| compound | system | theory | remark | ionisation energy change ΔIE from the bare film (bulk band-edge reference, two-face average) [eV] |
|---|---|---|---|---|
| a free-standing (011) film of 8 cation layers cut from polar orthorhombic (Pca21) HfO2 | polar axis c, with 1 × (3 O replaced by 2 N) on each face per 37 Å² cell | HSE06 on r2SCAN+rVV10 geometries | not checked against measurements; the bare film is only metastable | 0.50 |